First-principles data

DFT-LDA gives the (010) surface of RbAuSeS2 in C2/c (12.4 Å film) an IP of 4.5 eV.

DFT (PBEsol) predicts that a (1 1 0)-oriented surface of NbO-type tungsten mononitride (6.7 Å thick layer) has an E_surf of 3.7 J/m^2.

DFT (PBEsol) predicts that Al substituting for Nb in B-Nb2O5 in C2/c (1 in 8) has a total spin magnetic moment of the cell of 2 μB and a max. atomic spin moment ms of 0.744 μB.

DFT (r2SCAN) predicts that N substituting for O (site 2 of 2) in GeO2 in I-4 (1 in 24) has a ΔE_sub of 4.6 eV.

DFT (r2SCAN) predicts that a neutral gold vacancy defect in Ni2AuSn2 in P3m1 (30-atom simulation cell) has an avg. 1NN radial relaxation around the defect (+ outward, − inward) of -0.075 angstrom and a largest host-atom relaxation distance of 0.184 angstrom.

DFT (PBEsol) gives a (0001)-oriented surface of Co2AlGe2 in P-3m1 (14.1 Å thick layer) an E_surf of 1.2 J/m^2.

hybrid DFT (HSE06) gives a neutral magnesium vacancy defect (next to 6 Al, 1 Ba and 7 Mg) in BaMg7Al5 in Cm (26-atom simulation cell) a N(E) within ~0.4 eV of EF of 0.351 states/eV per atom.

DFT (PBEsol) gives SnGe2SiSeS7 in P1 an E_f of -0.4 eV/atom.

PET-OMat-S (machine-learned potential) predicts that MgLa3Zn4 in R-3m has an E_f of -0.3 eV/atom.

HISS+SOC gives ordered Sr0.5Ca0.5I2 in P2/m a computed bandgap energy of 4.8 eV.

DFT (PBEsol) predicts that a neutral gallium-on-rhodium antisite defect in Ir2RhGa6 in P-3m1 (36-atom simulation cell) has a N(E) within ~0.4 eV of EF of 0.427 states/eV per atom.

hybrid DFT (HSE06) gives Ba2WAlO6 in Fm-3m a N(E) within ~0.4 eV of EF of 0.391 states/eV per atom.

DFT-LDA gives a (100) film of CaCu9Cd2 (about 8 Å thick, with Zn for the outermost Cd) a WF of 4.5 eV.

PBEsol+DMFT predicts that CrAu3 in I4/mmm has a largest long-lived d-shell local moment in the paramagnetic state of 4.449 μB and a maximum equal-time d-shell moment of 4.517 μB.

hybrid DFT (HSE06) gives CaLaZnIn in F-43m a N(E) within ~0.2 eV of EF of 0.370 states/eV per atom and a ⟨vF⟩ of 5.852 10⁵ m/s.

DFT (r2SCAN) gives a (1 0 1)-oriented surface of V4Fe5Al in P4/mmm (11.1 Å thick layer) (remark: doubtful) an avg. NN distance rNN of 2.458 angstrom, a slab thickness between the outermost nuclei of 10.76 angstrom and a shortest interatomic contact of 2.369 angstrom.